DFT results

At the rev-vdW-DF2 level, HCOO adsorbed on Mo(111) (cell cross-section 1.2 nm^2) (remark: the surface itself rearranges) shows an integral formation energy per adsorbate at 11.6 nm⁻² coverage, vs. H2O(g), CH4(g) and H2(g) of 0.99 eV.
At the r2SCAN+rVV10//rev-vdW-DF2 level, ethylcyclopentadienyl on the Ru(10-15) surface (cell cross-section 1.35 nm^2) (remark: not checked against measurements) shows an average formation energy per adsorbate at a coverage of 0.7 nm⁻², relative to gas-phase CH4 and H2 of 4.85 eV, an average formation energy per adsorbate at a coverage of 1.5 nm⁻², relative to gas-phase CH4 and H2 of 4.99 eV, an average formation energy per adsorbate at a coverage of 2.2 nm⁻², relative to gas-phase CH4 and H2 of 5.08 eV and an average formation energy per adsorbate at a coverage of 3.0 nm⁻², relative to gas-phase CH4 and H2 of 5.32 eV.
At the rev-vdW-DF2 level, an adlayer of atomic Br on Si-terminated C49-TiSi2(021) (axes a < c < b) (1.36 nm² cell) (remark: not checked against measurements; the surface itself rearranges; may be far too high, as forms that rebuild the surface were set aside) shows an integral formation energy per adsorbate at 10.3 nm⁻², referred to gaseous Br2 of -1.49 eV.